First-principles data

In4Se5S3 (Cm) by LDA (remark: doubtful: it includes the strain energy of another functional's geometry) => energy of mixing from InSe2 and InS2 in the C2/m structure 13.02 meV/atom